Computed values

A surface Ru atom (bonded to 6 Al and 4 Ru, and to C and Al of the adsorbate; 0.2 Å above the adsorbate-free surface's top heavy atom; one of 2 alike) beside intact adsorbed AlMe3 on RuAl(110) (clean surface) (coverage 1.00 × 10¹⁴ cm⁻²) was studied in r2SCAN on r2SCAN+rVV10 geometries, where its ground-state q$_{Bader}$(Ru) equals -1.77 e and its net Bader charge of the core-ionized ruthenium atom, core-hole charge included equals -1.56 e.
A surface Ru atom (bonded to 9 Ru, and to Br of the adsorbate; 1.2 Å below the adsorbate-free surface's top heavy atom; one of 2 alike) beside intact adsorbed HfBr4 on Ru(0001) surface with a 1/4 ML p(2×2) oxygen adlayer in hcp hollow sites (coverage 0.99 × 10¹⁴ cm⁻²) was studied in r2SCAN on r2SCAN+rVV10 geometries (remark: partly dissociated, with a bond stretched by over 18%; a bond of the surface opens), where its ground-state q$_{Bader}$(Ru) equals 0.06 e, its net Bader charge of the core-ionized ruthenium atom, core-hole charge included equals -0.22 e and its range of initial-state Ru 3d5/2 core-level shifts among like atoms (max − min) equals 0.09 eV.